DFT-PBEsol gives the point defect Pb(Ag) in Ag2Au2Sr [I4/mmm] (1 in 10) a N(E) within ~0.4 eV of EF of 0.372 states/eV per atom.

DFT (r2SCAN) gives the point defect Hf(Y) (next to 3 S, 1 Se and 2 Si) in Y4SiSeS2 [P2/m] (1 in 16) a N(E) within ~0.4 eV of EF of 0.333 states/eV per atom.

TASK gives the point defect P(S) (site 2 of 4) in Sn3ZrS6Te2 [Cm] (1 in 12) a N(E) within ~0.4 eV of EF of 0.119 states/eV per atom.

HSEsol gives the point defect Sc(Ni)[0] in NiCo2ScC [P4/mmm] (30-atom cell) a N(E) within ~0.4 eV of EF of 0.257 states/eV per atom.

optPBE-vdW gives the point defect V(Ni)[0] in NiPd2Se4 [Imma] (28-atom cell) a N(E) within ~0.4 eV of EF of 0.589 states/eV per atom.

mBEEF gives SnAl2LaSi [Cmcm] a N(E) within ~0.4 eV of EF of 0.595 states/eV per atom.

DFT (LDA) gives Ga substituting for Cu in Cu3Sn [P63/mmc] (1 in 18) a N(E) within ~0.4 eV of EF of 0.250 states/eV per atom.

hybrid DFT (HSE06) gives Nb3Ta2HfN6 [P-6m2] a N(E) within ~0.4 eV of EF of 0.151 states/eV per atom.

DFT-PBEsol predicts that a neutral Ca-on-Ni antisite (site 2 of 4) in Ca3YNi8 [Cm] (36-atom cell) has a N(E) within ~0.4 eV of EF of 0.771 states/eV per atom.

r2SCAN+SOC gives the point defect V(As)[0] (site 1 of 3) in Ga8As3Sb5 [P1] (32-atom cell) a N(E) within ~0.4 eV of EF of 0.107 states/eV per atom.

DFT (r2SCAN) gives TiZr5N6 [P-3m1] a N(E) within ~0.4 eV of EF of 0.340 states/eV per atom.

DFT (r2SCAN) gives the point defect Fe(Ni) in CuNiPd6 [P4/mmm] (1 in 4) a N(E) within ~0.4 eV of EF of 0.993 states/eV per atom, a spin polarisation of the electronic states near the Fermi level of -36.17 %, a total magnetic moment per cell of 12.89 Bohr magnetons and a largest single-site spin moment (m_max) of 3.586 Bohr magnetons.

DFT-PBEsol predicts that Al3Zn3Zr2 [Pmmm] has a N(E) within ~0.4 eV of EF of 0.284 states/eV per atom.

DFT-PBEsol gives the point defect V(Ir)[0] (next to 9 Ir and 3 Zn) in ZnIr3 [P-6m2] (36-atom cell) a N(E) within ~0.4 eV of EF of 0.989 states/eV per atom.

hybrid DFT (HSE06) gives Y4Rh3Au [P4/mmm] a N(E) within ~0.4 eV of EF of 0.441 states/eV per atom.

DFT (LDA) predicts that the point defect Fe(In) (4-fold site) in In3S4 [I4_1/amd] (1 in 12) has a N(E) within ~0.4 eV of EF of 0.334 states/eV per atom, a spin polarisation of the electronic states near the Fermi level of -37.88 %, a total magnetic moment per cell of 2.905 Bohr magnetons and a largest single-site spin moment (m_max) of 3.159 Bohr magnetons.